formula  space group  system  method  remark  result
MoWO6  P1  -  CHGNet 0.3.0 (machine-learned potential)  doubtful  maximum zone-centre vibrational frequency of the computational cell 1017 cm^-1; mixing energy relative to MoO$_3$ and WO$_3$ in the Cc structure 5.235 meV per atom
Zr$_4$Ru (110)  I4/m, no. 87  slab thickness = 11.0 Å  HSEsol  -  N(E) within ~0.2 eV of E$_F$ 0.735 states/eV per atom
Zr$_4$RuAlC$_2$  P$\bar{6}$m2, no. 187  Ge$_{C}$ center, substitution level 1/8  r²SCAN  -  N(E) within ~0.4 eV of E$_F$ 0.532 states/eV per atom
Cu$_6$ZnGa  P$\bar{6}$m2, no. 187  -  r2SCAN+SOC  -  N(E) within ~0.4 eV of E$_F$ 0.284 states/eV per atom
Cu$_8$P  I4/mmm, no. 139  -  TM  -  theoretical electronic band gap 0.00 eV
Hg$_3$Zn$_3$Se$_2$S$_2$Te$_2$  Cm, no. 8  -  HSE06  -  density 6.542 g cm⁻³; average distance from each atom to its closest neighbor 2.495 Å; lattice parameter a 15.64 Å; unit cell dimension b 4.252 Å; c-axis length 10.10 Å; conventional unit-cell parameter β 105.6 deg
PbRuTeO$_6$  P312, no. 149  -  HLE16  -  magnetic moment 0.22 μ_B/atom
HgZn3S4  Pmn21  Bi substituting for S (site 2 of 3), 1 in 16  TASK  -  net spin magnetisation per cell 1 Bohr magnetons; maximum atom-resolved spin moment 0.319 Bohr magnetons
Ru$_2$Ir$_3$Co$_2$ (100)  C2/m, no. 12  slab thickness = 13.0 Å  vdW-DF2  -  work function φ 4.76 eV
Al$_3$SbAs$_2$  Cmcm, no. 63  -  PBEsol  -  N(E) within ~0.4 eV of E$_F$ 0.303 states/eV per atom; isotropic shear modulus μ (Hill approximation) 30.66 GPa; Hill Young's modulus E$_H$ 81.47 GPa; maximum zone-centre vibrational frequency of the computational cell 359.0 cm^-1; mixing energy relative to AlAs and AlSb in the P63/mmc structure 14.61 meV per atom; Voigt-Reuss-Hill Poisson ratio ν$_{VRH}$ 0.329
Ta$_2$NbO$_6$  P4$_2$/mnm, no. 136  neutral V$_{Ta}$ center, 36-atom supercell, referenced to the pure elements  MS-B86bl  doubtful: it includes the strain energy of another functional's geometry  ΔE$_f$ 0.94 eV
Y$_6$In$_2$N (111)  Fm$\bar{3}$m, no. 225  slab thickness = 16.6 Å  r2SCAN+D3(BJ)-ATM  -  specific surface energy 1.19 J/m^2
La$_2$PdGa  P4/mmm, no. 123  -  r²SCAN  -  average v$_F$ 4.077 10⁵ m/s
FrTlCl3  Fm-3m  -  PET-MAD-S 1.6+D3(BJ) (machine-learned potential)  -  V/N 33.1 Å³ per atom
BeZnGe$_2$As$_4$ (100)  I$\bar{4}$2m, no. 121  slab thickness = 5.5 Å  r²SCAN  -  average distance from each atom to its closest neighbor 2.339 Å; slab thickness d between the centres of the outermost atoms 4.316 Å; minimum nearest-neighbour distance 2.245 Å
WMoSSe$_3$  -  Nb$_{W}$ center in a sheet, substitution level 1/6  r²SCAN  doubtful  work function φ 5.83 eV
Rb$_3$NiO$_2$  P4$_2$/mnm, no. 136  Rh$_{Ni}$ center, substitution level 1/4  HISS  -  theoretical widest gap in the density of states around E$_F$ 3.133 eV; theoretical gap between the highest occupied and lowest unoccupied levels 3.133 eV; net spin magnetisation per cell 5 Bohr magnetons; maximum atom-resolved spin moment 1.302 Bohr magnetons
Ru$_2$Co$_3$Cu$_5$  P$\bar{6}$m2, no. 187  -  r2SCAN+rVV10  -  N(E) within ~0.4 eV of E$_F$ 0.670 states/eV per atom; electron spin polarization in an energy window around E$_F$ -9.21 %; maximum atom-resolved spin moment 1.813 Bohr magnetons
FePt$_3$ (100)  I4/mmm, no. 139  slab thickness = 3.9 Å  LDA  -  magnetic moment 1.10 μ_B/atom
HfMnIr2  Fm-3m  (110) surface, 4.4 Å film  r2SCAN+rVV10  -  work function φ 4.34 eV
CoPt$_3$ (11$\bar{2}$0)  R$\bar{3}$m, no. 166  slab thickness = 4.1 Å  PBEsol  -  magnetic moment 0.94 μ_B/atom
Ga$_2$TeSe  P2/m, no. 10  -  LDA  -  V/N 26.2 Å³ per atom
ZrZn$_3$ (0001)  P6$_3$/mmc, no. 194  slab thickness = 6.5 Å  PBEsol  -  work function φ 4.08 eV
PtAg$_5$ (10$\bar{1}$0)  P$\bar{6}$2m, no. 189  slab thickness = 4.3 Å  r2SCAN+SOC  doubtful: it includes the strain energy of another functional's geometry  specific surface energy 1.09 J/m^2